Calculated properties

With r²SCAN molecular dynamics, we obtain for the recoil ejection of ZnCl from the surface of OH-terminated a-InGaZnO$_4$, reconstructed, then dosed with HCl at 3.4 nm⁻² (1.16 nm² cell, 0 K, initial velocity along the outward normal given to the whole ZnCl unit, which is anchored by 2 Zn-O bonds and whose Zn sits 1.08 Å below the top atom) (remark: not checked against measurements; a learned potential made the glass) an estimated final outward KE of escaped ZnCl(OH) following a recoil of 5.585 eV of 0.56 eV and an estimated final outward KE of escaped ZnCl(OH) following a recoil of 8.916 eV of 3.57 eV.